| compound | symmetry | method | remark | energy of mixing from NaCN and KCN in the Pmmn structure [meV/atom] |
|---|---|---|---|---|
| orthorhombic NaK3C4N4 | Fmm2 | PBEsol | doubtful: the cell and its end members may not have kept one structure | 8.417 |